Computed values

Compound	Symmetry	System	Functional	Remark	Result
BaWO4	P21/c	Nb on W's site, site 4e at 0.01 0.16 0.42	r2SCAN with HSE06 band edges	-	zero-phonon line energy E_ZPL for capture of an electron by the defect with charge 0 3.81 eV; lattice reorganization energy λ (e⁻ capture, initial q = 0) 1.47 eV; mean phonon energy ħω for electron capture at q = 0 58 meV; Huang–Rhys factor S (lower bound, electron capture, q = 0) 25.2; classical nonradiative multiphonon (NMP) barrier for electron capture in charge state 0 0.93 eV; luminescence band maximum for radiative capture of an electron by the defect with charge 0 2.34 eV
InTi4N3	P63/mmc	(0001) surface, ending in half a plane of In over Ti	r²SCAN	-	work function Φ 4.48 eV
wurtzite ZnO	P63mc	S on O's site next to interstitial Li	r²SCAN	-	binding energy of the complex ((S_{O}-Li_{i})¹⁺ from S_{O}⁰ + Li_{i}¹⁺, > 0 is attractive) 0.13 eV
scheelite-type zirconium(IV) silicate	-	F atom occupying an O lattice site	r2SCAN with HSE06 band edges	further charges may be stable	photoluminescence linewidth at 300 K for recombination of a valence-band hole with the defect in charge state 0 0.65 eV
SrSnV2O8	C2/c	V vacancy	r2SCAN with HSE06 band edges	-	(0/1-) charge transition level above the VBM 2.92 eV; (0/1-) charge transition level below the CBM 1.94 eV; (1-/2-) charge transition level above the VBM 3.54 eV; (1-/2-) charge transition level below the CBM 1.32 eV; (4-/5-) charge transition level above the VBM 3.78 eV; (4-/5-) charge transition level below the CBM 1.08 eV
C4H4BrN2NaO3	C2/c, monoclinic	vacant N site, frac. coords [0.25, 0.49, 0.99], Wyckoff symbol 8f	r2SCAN+rVV10 with HSE06 band edges	-	(1+/0) charge transition level above the VBM 1.49 eV; (1+/0) charge transition level below the CBM 2.98 eV; (0/1-) charge transition level above the VBM 3.36 eV; (0/1-) charge transition level below the CBM 1.11 eV
beta-Ga2O3	C2/m	N on O's site	HSE06	shallow levels aren't counted	maximum stable charge 4 e; most negative stable charge state -1 e
TiNb3O6	R-3, rhombohedral	(21-34) surface, outermost layer TiO2 (out of TiNb3O6), subsurface NbO2 (out of TiNb3O6), TiNb2O4 (out of TiNb3O6), Nb3O4 (out of TiNb3O6) and TiNb3O6, from the bulk band edges	HSE06	-	EA 3.02 eV